Calculated properties

Substitutional rhenium on the manganese site in YMnCo4 (F-43m) (1 in 4) was studied in rev-vdW-DF2 (remark: doubtful), where its total spin magnetic moment of the cell equals 33.58 μB. Substitutional scandium on the calcium site in Ca2WO5 (C2) (1 in 8) was studied in PBEsol (remark: doubtful), where its total spin magnetic moment of the cell equals 0.333 μB and its maximum spin magnetic moment on a single atom equals 0.066 μB. Within rVV10, Cr substituting for Mn in MnPtSe4 (C2/m) (1 in 6) (remark: not the ground state) is found to have a total spin magnetic moment of the cell of 17.09 μB and a maximum spin magnetic moment on a single atom of 2.994 μB. Within LDA, substitutional antimony on the silicon site in wurtz-kesterite Cu2ZnSiS4 (1 in 4) is found to have a total spin magnetic moment of the cell of 0.908 μB and a maximum spin magnetic moment on a single atom of 0.156 μB. Within HSE06, Co substituting for Sb in Cu3SbSe4 (I-42m) (1 in 4) (remark: doubtful: the k-mesh, or the interpolation on it, may be too coarse) is found to have a total spin magnetic moment of the cell of 1.758 μB and a maximum spin magnetic moment on a single atom of 2.356 μB. Substitutional tin on the phosphorus site in MgMn2P2O8F2 (P-1) (1 in 4) was studied in r2SCAN+rVV10, where its total spin magnetic moment of the cell equals 1 μB and its maximum spin magnetic moment on a single atom equals 3.366 μB. A neutral arsenic vacancy (site 3 of 4) in Ga4Al3P3As4 (R3m) (42-atom cell) was studied in AK13, where its total spin magnetic moment of the cell equals 1 μB and its maximum spin magnetic moment on a single atom equals 0.224 μB. Within HSE06, substitutional fluorine on the nitrogen site (site 1 of 3) in Ti4CrC2N3 (R3m) (1 in 12) (remark: doubtful) is found to have a total spin magnetic moment of the cell of 9.137 μB.